{"compound": "platinum digermanide (PtGe2)", "space_group": "Fm-3m, cubic", "method": "isotropic Eliashberg theory in r2SCAN", "superconducting temperature by isotropic Eliashberg theory in r2SCAN [K]": 2.3}